DFT results

## HgMnBr6 in C2/m
rev-vdW-DF2 results
E$_f$: -0.7 eV/atom

## BaOsN$_3$ in Pmc2$_1$
mBEEF results
E$_f$: -0.2 eV/atom

## Zn$_6$S$_5$Te in C2
r2SCAN results
E$_f$: -0.9 eV/atom

## LiSb$_3$O$_8$ in C2/m
mBEEF results
remark: doubtful: it relaxed to a cell whose proportions differ from the given one's by over 8%
E$_f$: -1.5 eV/atom

## CuTl5 in P4/mmm
r2SCAN results
E$_f$: 0.1 eV/atom

## Pt3AgCd2 in P4/mmm
MS2 results
remark: doubtful: it includes the strain energy of another functional's geometry
E$_f$: -0.2 eV/atom

## dimanganese phosphide in I4/mcm
RPA@r2SCAN results
E$_f$: -0.2 eV/atom

## HfWS$_2$Te$_2$ in P3m1
rVV10 results
E$_f$: -0.6 eV/atom

## Ga$_2$Al$_4$P$_3$As$_3$ in P3m1
HSE06 results
remark: doubtful: it includes the strain energy of another functional's geometry
E$_f$: -0.6 eV/atom

## GdPdAl in Pnma
PBEsol results
E$_f$: -0.9 eV/atom

## CoNiAl in I4mm
RPA@PBEsol results
remark: doubtful: it includes the strain energy of another functional's geometry
E$_f$: -0.2 eV/atom

## NbB3 in R-3m
RPA@r2SCAN results
E$_f$: -0.5 eV/atom

## hexagonal Pd$_2$Ge
PBEsol results
E$_f$: -0.6 eV/atom

## Cs4TiVF10 in C2/m
PBEsol results
E$_f$: -3.0 eV/atom

## Sc$_2$S$_2$Se in R$\bar{3}$m
rev-vdW-DF2 results
E$_f$: -1.9 eV/atom

## CoNiCu$_2$ in P$\bar{6}$m2
PBEsol results
E$_f$: 0.1 eV/atom

## Ru2Si in P63/mmc
WC results
remark: doubtful: it includes the strain energy of another functional's geometry
E$_f$: -0.2 eV/atom

## V6WFe in Amm2
HSE06 results
E$_f$: 0.1 eV/atom

## rubidium azide in R$\bar{3}$m
MACE-MPA-0 (machine-learned potential) results
E$_f$: -0.2 eV/atom
measured: RbN3 (I4/mcm): formation enthalpy -0.29 kJ/mol, or -0.000751 eV/atom

## sodium hydrosulfide in P4/nmm
r2SCAN+D4 results
E$_f$: -0.8 eV/atom
measured: NaHS (R-3m): formation enthalpy -237.23 kJ/mol (298 K)

## YZrSbO$_6$ in P$\bar{3}$1m
MACE-MPA-0 (machine-learned potential) results
E$_f$: -2.8 eV/atom

## Ni$_6$AlTe$_2$ in I4mm
vdW-DF results
remark: doubtful: it includes the strain energy of another functional's geometry
E$_f$: -0.1 eV/atom

## cobalt mononitride in P$\bar{6}$m2
MACE-MPA-0 (machine-learned potential) results
E$_f$: 0.3 eV/atom

## NiPtCu$_{12}$ in P$\bar{1}$
LDA results
remark: doubtful: it includes the strain energy of another functional's geometry
E$_f$: 0.0 eV/atom

## NiCu$_3$O$_6$ in Cmmm
r2SCAN results
E$_f$: -0.6 eV/atom

## CdTa2Mo in P4/mmm
RPA@r2SCAN results
E$_f$: 0.1 eV/atom

## Al2TeSe in P3m1
BEEF-vdW results
E$_f$: -0.5 eV/atom

## TiInSn in Cmcm
PBEsol results
E$_f$: -0.2 eV/atom

## InGa$_3$PBi$_3$ in Pmm2
PET-OMAD-S (machine-learned potential) results
E$_f$: 0.0 eV/atom

## CuAgN2C2O2 in P-1, P-1 order with 0% unlike pairs
rev-vdW-DF2 results
E$_f$: 0.3 eV/atom

## CoNi$_7$ in P$\bar{6}$m2
LDA results
E$_f$: 0.0 eV/atom

## RuCoNiSi$_6$ in Imm2
LDA results
remark: doubtful: it includes the strain energy of another functional's geometry
E$_f$: -0.5 eV/atom